Computed values

DFT-r2SCAN run on monoclinic Cu2Ga2Se3Te (#5), Hg_Ga, 25% Hg-doped finished: unit-cell edge length a = 12.88 Å, b-axis length = 5.731 Å, length of lattice vector c = 5.727 Å, average distance from the impurity site to the 4 nearest atoms = 2.672 Å, relative change in mean atomic volume = 2.661 %
DFT-PBEsol run on orthorhombic WRh2Co (#38), Ni_Co, 1/8 substitution finished: unit-cell edge length a = 4.238 Å, b-axis length = 5.365 Å, length of lattice vector c = 9.217 Å, average distance from the impurity site to the 12 nearest atoms = 2.647 Å, relative change in mean atomic volume = 0.100 %
DFT-r2SCAN run on hexagonal BaGaGe (#194), Sr_Ba (site 2 of 2), 1/12 substitution finished: unit-cell edge length a = 4.328 Å, length of lattice vector c = 20.48 Å, average distance from the impurity site to the 12 nearest atoms = 3.524 Å, relative change in mean atomic volume = -0.840 %
DFT-r2SCAN run on cubic Ba2NbIrO6 (#225), Sr_Ba, 1/8 substitution finished: unit-cell edge length a = 8.108 Å, average distance from the impurity site to the 12 nearest atoms = 2.832 Å, relative change in mean atomic volume = -0.589 %
DFT-PBEsol run on CeSb (Fm-3m) finished: unit-cell edge length a = 6.264 Å [lab value: a = 6.399 Å (NaCl type)]
DFT-r2SCAN run on In2Ga4BP7 (Cm) finished: unit-cell edge length a = 27.54 Å, b-axis length = 3.836 Å, length of lattice vector c = 5.489 Å
DFT-PBEsol run on monoclinic RuNi2Cu3 (#6) finished: unit-cell edge length a = 4.378 Å, b-axis length = 2.519 Å, length of lattice vector c = 6.202 Å, mass density = 9.935 g/cc, mean nearest-neighbor separation = 2.483 Å, mean interatomic distance between ruthenium and its 12 nearest neighbouring atoms = 2.536 Å
DFT-r2SCAN run on hexagonal Ti2In (#194) finished: unit-cell edge length a = 4.732 Å, length of lattice vector c = 5.690 Å, mass density = 6.338 g/cc, mean nearest-neighbor separation = 2.770 Å, minimum interatomic distance = 2.732 Å
DFT-r2SCAN run on Mg2ScTaO6 (R3) finished: unit-cell edge length a = 5.201 Å, length of lattice vector c = 14.05 Å
DFT-PBEsol run on monoclinic InAuZrTe3 (#11) finished: unit-cell edge length a = 8.647 Å, b-axis length = 4.065 Å, length of lattice vector c = 9.968 Å, mass density = 7.889 g/cc, mean nearest-neighbor separation = 2.878 Å, lattice angle β of the conventional cell = 109.2 deg
DFT-r2SCAN run on rhombohedral Sr3ScCrO6 (#167) (remark: not the ground state) finished: unit-cell edge length a = 9.693 Å, length of lattice vector c = 10.91 Å
DFT-r2SCAN run on V3Al (Pm-3n), Hg substituting for Al, 1 in 8 finished: unit-cell edge length a = 4.799 Å, average distance from the impurity site to the 12 nearest atoms = 2.751 Å, relative change in mean atomic volume = 0.796 %
DFT-PBEsol run on tetragonal dicobalt germanide (#129), Al_Ge, 1/8 substitution finished: unit-cell edge length a = 3.491 Å, length of lattice vector c = 5.833 Å, average distance from the impurity site to the 9 nearest atoms = 2.443 Å, relative change in mean atomic volume = 0.113 %
DFT-r2SCAN run on rhombohedral AcCd2BiO6 (#146), Ga_Cd (site 2 of 2), 1/6 substitution finished: unit-cell edge length a = 5.778 Å, length of lattice vector c = 15.39 Å, average distance from the impurity site to the 6 nearest atoms = 2.044 Å, relative change in mean atomic volume = -2.662 %
DFT-r2SCAN run on tetragonal SrPd2GeP (#107) finished: unit-cell edge length a = 4.325 Å, length of lattice vector c = 10.00 Å
DFT-r2SCAN run on Ru2CoNiGe4 (Cm) finished: unit-cell edge length a = 11.40 Å, b-axis length = 3.740 Å, length of lattice vector c = 5.405 Å, mass density = 8.976 g/cc, mean nearest-neighbor separation = 2.358 Å, lattice angle β of the conventional cell = 101.5 deg